We ran PET-MAD, by classical dynamics at 300 K on NiB in Cmcm (temperature: 1600) and found that its linear thermal expansion at 300 K in dynamics under a universal potential is 13.7 10⁻⁶/K.